DFT results

r²SCAN run on K4OsO4 (I4/m) finished: occupation n_3p per K atom = 5.9, VBM-referenced center of mass of the occupied K 3p partial DOS = -14.04 eV, occupation n_5d per Os atom = 5.7, VBM-referenced center of mass of the occupied Os 5d partial DOS = -3.58 eV, occupation n_2p per O atom = 5.0, VBM-referenced center of mass of the occupied O 2p partial DOS = -3.33 eV
r²SCAN run on Y4Au10Cd3 (#64) finished: occupation n_4d per Y atom = 2.2, mean energy of the filled yttrium 4d states measured from the Fermi level = -2.99 eV, occupation n_5d per Au atom = 9.7, mean energy of the filled gold 5d states measured from the Fermi level = -4.86 eV, occupation n_4d per Cd atom = 10, mean energy of the filled cadmium 4d states measured from the Fermi level = -9.24 eV